r2SCAN predicts that the V$_{O}$–S$_{O}$ complex in baddeleyite-type HfO$_{2}$ (ground-state structure at each charge state q) (remark: the supercell may bias an open shell's anisotropy; not checked against measurements) has a gradient of formation energy against tensile biaxial strain, (001) plane, charge +1, p-type limit (E$_{F}$ at VBM) of -191 meV/% and a linear coefficient of E$_{f}$(ε) for uniaxial stress in the [100] direction, ε > 0 in tension, charge state +1, ε$_{F}$ at the VBM of -15 meV/%.
r2SCAN predicts that an O atom (bonded to 2 Ga and 1 Zn; 3.05 Å from the defect) at an O vacancy holding one H (charge +1; as H on metal; the missing O was bonded to 1 Ga and 2 Zn; nearest metals Ga at 1.7 Å, Zn at 1.9 Å, Zn at 3.3 Å, Zn at 3.3 Å and Ga at 3.3 Å) in amorphous gallium-zinc oxide (1:2 Ga:Zn) (remark: such values missed their lab check; a learned potential made the glass) has a NQCC C_Q for ¹⁷O of 5.48 MHz and an EFG asymmetry parameter η of 0.62.
RPBE gives a lone Ag ad-atom on Al(110) (remark: the same calculation in r2SCAN+rVV10 missed its lab check on metal adatoms) an energy of adsorption from the free atom (negative for stable adsorption) of -2.255 eV.
r2SCAN gives a Zn atom (bonded to 4 O; 3.98 Å from the defect) at an O vacancy (charge +2; the missing O was bonded to 1 In and 2 Ga; nearest metals In at 2.3 Å, Ga at 2.3 Å, Ga at 2.4 Å, In at 2.9 Å and In at 3.4 Å) in amorphous InGaZnO_x (In/Ga/Zn molar ratio 3/2/1) (remark: not checked against measurements; a learned potential made the glass; includes a lasting rearrangement of the glass; without the cell's charged background, about 0.2 eV higher per unit of positive charge; with the core hole its sign may differ) a Zn 1s binding energy shift without final-state effects, relative to the Zn average in the defect-free film of 0.35 eV and an initial-state ΔBE(Zn 1s) vs. the same atom without the defect of 0.15 eV.
rev-vdW-DF2 predicts that N$_{2}$H$_{4}$* → NH$_{2}$NH* + H* on Mo(321) precovered with 6.3 Br/nm² (cell cross-section 1.11 nm^2) (remark: the barrier may be too high, as the path starts above the reactants' lowest state) has a N-H bond length in the transition state (breaking bond) of 1.29 Å, an imaginary frequency of the transition state (magnitude, rigid slab) of 1042 cm-1, a net Bader charge of the adsorbate at the transition state of -0.26 e and a ΔZPE‡ (forward) of -0.18 eV.
binary-encounter-Bethe (BEB) theory on G0W0 levels//ωB97X-D3(BJ) predicts that gaseous Ta(NtBu)(NEt2)2 (name: (tert-butylimido)bis(diethylamido)tantalum) (remark: not checked against measurements) has a total electron-impact ionization cross section at 50 eV of 47.7 Å², a total electron-impact ionization cross section at 70 eV of 49.9 Å², a total electron-impact ionization cross section at 100 eV of 48.2 Å², a total electron-impact ionization cross section at 200 eV of 37.8 Å², a total electron-impact ionization cross section at 500 eV of 21.9 Å² and a total electron-impact ionization cross section at 1000 eV of 13.2 Å².
PBEsol on HSE06 geometries gives the N$_{i}$–Mn$_{Ga}$ complex in wurtzite GaN (charge +1, spin 2, about Cs symmetry, nucleus: Ga with 4 N at 1.94 to 1.97 Å, 3.16 Å from the atom with the most spin, mean of 2 alike) (remark: a state with opposed spins is lower; not HSE06's ground state; the sign means little, as η is near 1) an e²qQ/h for ⁶⁹Ga of 6.68 MHz.
PBEsol on HSE06 geometries gives vanadium incorporated on the Zr sublattice in monoclinic ZrO$_{2}$ (P2$_{1}$/c) (+2 charge state, S = 1/2, symmetry close to C1) (remark: a lower, rearranged state exists) a spin population summed over all O atoms of 1.03 electrons, a spin population summed over all V atoms of -0.01 electrons and a spin population summed over all Zr atoms of -0.03 electrons.
r2SCAN gives Pd on Mg's site in MgO (Fm-3m) (net spin 0 μB at charge +2 and 1 μB at charge +1) a mass-weighted atomic displacement between the relaxed +2 and +1 charge states of 1.37 amu^½ Å and a largest shift in atomic position between the relaxed +2 and +1 charge states of 0.19 Å.
HSE06 predicts that the Se$_{Si}$–Pt$_{Si}$ complex in Si-I (+1 charge state, S = 1/2, symmetry close to C1) (remark: sensitive to the k-mesh) has a spin population summed over all Pt atoms of 0.24 electrons, a spin population summed over all Se atoms of 0.02 electrons and a spin population summed over all Si atoms of 0.74 electrons.
PBEsol on HSE06 geometries predicts that the V$_{Ga}$–Se$_{As}$ complex in ZB GaAs (charge 0, spin 1, about Cs symmetry, nucleus: Se with 3 Ga at 2.47 to 2.48 Å, part of the defect, 3.89 Å from the atom with the most spin) (remark: the ground state is unsure; rough, as it's sensitive to the k-mesh; the isotropic part lacks core polarization; in a test radical the isotropic part was over 25% off the all-electron value) has a ⁷⁷Se isotropic hyperfine constant a$_{iso}$ of 0.48 MHz and a ⁷⁷Se dipolar hyperfine constant T (A∥ = A$_{iso}$ + 2T) of 3.21 MHz.
HISS gives a Re$_{Al}$ center in α-Al$_{2}$O$_{3}$ (total spin moment of 2 μB in the 0 charge state and 1 μB in the -1 charge state) (remark: such barriers missed their lab check, and real ones can be far lower) a classical activation energy for electron capture at charge 0, from the CC diagram of 0.61 eV and an electron capture barrier from Marcus theory (initial charge state 0) of 0.50 eV.